Compound; Symmetry; Case; Method; Remark; Result; experimental value
Sr₄GeP₄; P-43n, No. 218; -; the study of doping limits (r2SCAN, against HSE06's band edges); -; "p-type Fermi level limit above Ev 0.04 eV; upper limit of the Fermi level under n-type doping, measured down from the CBM 0.07 eV"; -
InAs; P42/mnm; As on In's site; r2SCAN, against HSE06's band edges; -; depth of the deepest CTL from the closest band edge 0.24 eV; -
Mg₁₅AlTe₈Se₈; Cm, No. 8; -; HSEsol; -; volume per atom 29.2 Å³ per atom; -
Mg2SnSiN4; Pc; (110) surface; r²SCAN; may be polar; surface energy per unit area 1.98 J m-2; -
HgF₂·H₂O; P-1, No. 2; -; G₀W₀@r2SCAN; -; calculated G₀W₀ gap 4.74 eV; -
Re₅CN; P-3m1, No. 164; -; r²SCAN; -; magnetic moment 0.00 μB/atom; -
Ba4Bi2S7; R-3m; -; r2SCAN+rVV10; -; "theoretical density 5.10 g cm⁻³; ΔE vs. competing phases 99 meV atom⁻¹; cohesive energy 4.33 eV atom⁻¹"; -
Ba2Zn2As2O; P-4m2; (110) surface; r2SCAN+rVV10; -; surface energy per unit area 0.73 J m-2; -
Sr₁₄Ni₇O₂₇; P3, No. 143; -; r²SCAN; -; formation energy -2.27 eV atom⁻¹; -
Ti₅Sn₁₇Sb₂O₄₈; C2, No. 5; -; r2SCANh; -; magnetic moment 0.03 μB/atom; -
YAl₃C₃; R3m, No. 160; -; HSE; -; calculated band gap Eg 0.98 eV; -
Gd₂Zr₂O₇ pyrochlore; -; (211) surface; r²SCAN; -; surface energy per unit area 1.70 J m-2; -
ScZrBi₂; Pnnm, No. 58; -; r2SCAN+rVV10; -; volume per atom 27.1 Å³ per atom; -
Cs₂NaAsO₃; P2₁3, No. 198; -; r2SCAN+rVV10; -; bulk modulus B 24 GPa; -
MgP₂; P4₁2₁2, No. 92; -; r²SCAN; -; "theoretical density 2.07 g cm⁻³; ΔE vs. competing phases 60 meV atom⁻¹; cohesive energy 3.31 eV atom⁻¹"; -
Fe₅AlSi₄; P4/mmm, No. 123; -; r²SCAN; -; volume per atom 10.4 Å³ per atom; -
Pb₂Be₈AlTaO₁₄; Pmc2₁, No. 26; -; r²SCAN; -; bulk modulus B 205 GPa; -
Li2Sr4MgZn3Ga2N8; P1; -; HSE; -; "calculated minimum direct energy gap 2.45 eV; bandgap calculated with spin–orbit coupling (SOC) 2.44 eV"; -
MgGe28MoTe6Se24; P1; -; HSE; -; calculated band gap Eg 0.00 eV; -
Mg₂IrSi; P6₃/mmc, No. 194; -; r²SCAN; -; average energy of a set of vacancies 1.84 eV; -
Ca₇PdGa₁₆Se₁₆S₁₆; P2, No. 3; -; r2SCANh; -; "theoretical density 4.08 g cm⁻³; ΔE vs. competing phases 41 meV atom⁻¹"; -
CaGeO₃ garnet; -; -; r²SCAN; -; magnetic moment 0.00 μB/atom; -
Hf2ON2H2; R-3m; (0001) surface; r2SCAN+D4; -; surface energy per unit area 0.20 J m-2; -
MgPd₄; P2₁3, No. 198; (110) surface; r²SCAN; -; work function Φ 4.60 eV; -
CsBaHO; F-43m, No. 216; -; r²SCAN; -; "theoretical density 4.61 g cm⁻³; ΔE vs. competing phases 70 meV atom⁻¹; cohesive energy 3.41 eV atom⁻¹"; -
Sr₂Nb₂O₇; Cmc2₁, No. 36; -; r²SCAN; -; "theoretical density 5.15 g cm⁻³; ΔE vs. competing phases -9 meV atom⁻¹; cohesive energy 6.50 eV atom⁻¹"; density = 5.1 g/cm³ (X-ray density)
Hf₂OsC; R-3m, No. 166; (10-14) surface; r²SCAN; -; surface energy per unit area 1.70 J m-2; -
HfNb₃Se₂; C2/m, No. 12; (201) surface; r2SCAN+rVV10; -; surface energy per unit area 0.75 J m-2; -
PbTi₂O₆; P-31m, No. 162; (10-11) surface; r2SCAN+rVV10; -; "ionisation potential from a semi-local functional 7.67 eV; electron affinity (semilocal DFT) 6.15 eV"; -
HgBe₃Te₄; P-4m2, No. 115; -; r2SCAN+rVV10; -; volume per atom 25.1 Å³ per atom; -
Ca₃Sn₂Te₄; R-3m, No. 166; -; r²SCAN; -; "theoretical density 4.55 g cm⁻³; ΔE vs. competing phases 63 meV atom⁻¹; cohesive energy 3.70 eV atom⁻¹"; -
Ac₄SbSi₂O₈F; P2₁/m, No. 11; -; r²SCAN; -; bulk modulus B 89 GPa; -